First-principles data

Task: estimate the HSE06 result for an O vacancy with added 2 F near the interface of amorphous Al2O3 on amorphous InGaZnO4 (6.6 Å into the amorphous InGaZnO4 from interface 2) (remark: one site in one model; a lower structure may be missing; not checked against measurements).
Answer: E$_{bind}$ (>0 if bound) with respect to 2 separate F_i at 6.3 Å inside a-InGaZnO$_{4}$, E$_{F}$ at the a-InGaZnO$_{4}$ valence-band maximum -3.42 eV and interstitial-F binding energy (positive if bound) relative to 2 separate F_i 6.3 Å into amorphous InGaZnO$_{4}$, Fermi energy at the a-InGaZnO$_{4}$ gap center 1.83 eV